Calculated properties

Calculations on BaCa5 (space group C2/m, No. 12) with MACE-MPA-0 (machine-learned potential) yield a volume of 45.4 Å³/atom.
With MACE-MPA-0+D3(BJ) (machine-learned potential), we obtain for Bi2Br3I3 (space group Cm, No. 8) a volume of 40.0 Å³/atom.
With PET-OMAD-S (machine-learned potential), we obtain for AuCuSn2 (space group P-3m1) a volume of 20.3 Å³/atom.
With PW91, we obtain for BST50 (BaSrTi2O6) (space group Imm2, No. 44) a volume of 12.8 Å³/atom.